crystal	space group	system	method	remark	result
Hg2MgSe3	Imm2, No. 44	-	the study of doping limits (r²SCAN, against HSE06's band edges)	-	n-type Fermi-level pinning position below the conduction band edge -0.61 eV; p-type doping limit relative to the valence band maximum 0.17 eV; higher of the two doping limits, each measured into the gap from its band edge 0.17 eV
Bi2Pd3As (110) surface	Cmc2_1, No. 36	-	r²SCAN	-	E_surf 0.69 J m-2
PbZr2O2	I4/mmm	(103) surface	r²SCAN	-	E_surf 0.95 J m-2
Sc15Bi16LaO48	R3, No. 146	-	r²SCANh	-	theoretical energy band gap 4.07 eV
UCl4F	I4/m, No. 87	-	HSE06	-	theoretical energy band gap 3.62 eV
Hf3LaN5	Cmcm, No. 63	-	r²SCANh	-	magnetization M 0.00 μB per atom
Zr3Y2Ge4 (11-3) surface	P2_1/c, No. 14	-	r²SCAN+rVV10	-	work function φ 3.60 eV
BaGdCuO5B	P4bm, No. 100	-	r²SCAN	-	calculated density 6.70 g/cm^3; signed distance to the hull of all other phases (positive above) -3 meV/atom; E_coh 6.07 eV atom⁻¹
In2MgTe4	I-4, No. 82	-	r²SCAN+rVV10	-	electron effective mass in the lightest direction 0.19 m_e; heaviest principal electron mass 0.28 m_e; energy separation to the next conduction band at the CBM 0.45 eV; minimum interband spacing to the next-higher band over near-edge electron states 0.36 eV; magnitude of the exchange splitting of the conduction band edge 0.00 eV; effective hole mass m_h* along the direction of smallest mass 0.72 m_e
double perovskite MnCoNd2O6	-	-	r²SCAN+U	4f moments left out	maximum magnetic moment on an individual atom 2.76 μ_B; volume magnetization μ_0M 0.60 T; energetic preference for ferromagnetism over the lowest-lying alternative ordering 22 meV per magnetic atom
Mo2Zn3O9	P2_1/m, No. 11	-	r²SCAN	-	calculated density 4.32 g/cm^3; signed distance to the hull of all other phases (positive above) 8 meV/atom; E_coh 4.87 eV atom⁻¹
SnGd2I2	P-3m1, No. 164	-	r²SCAN+rVV10	-	mean atomic volume 36.0 Å³ per atom
HfCaN2	P4_32_12, No. 96	-	HSE06	-	theoretical energy band gap 2.81 eV
InBaF5	P2_1/c, No. 14	-	r²SCAN	-	calculated density 5.07 g/cm^3; signed distance to the hull of all other phases (positive above) 21 meV/atom; E_coh 4.69 eV atom⁻¹
Ru4Mn2BaO11	P6_3mc, No. 186	-	r²SCAN	-	maximum magnetic moment on an individual atom 3.49 μ_B; volume magnetization μ_0M 0.11 T; abs(P(E_F)) 100 %; energetic preference for ferromagnetism over the lowest-lying alternative ordering -57 meV per magnetic atom
Cu2SiTe3 (110) surface	Cc, No. 9	-	r²SCAN	-	E_surf 0.38 J m-2